Calculated properties

We ran PBE on TaSiAs in P4/nmm and found that its modulus of rigidity is 103.3 GPa and its elastic modulus (E) is 255 GPa.
When cubic lithium thioantimonate in P-43m is calculated with r2SCAN, the modulus of rigidity is 6 GPa and the elastic modulus (E) is 15 GPa.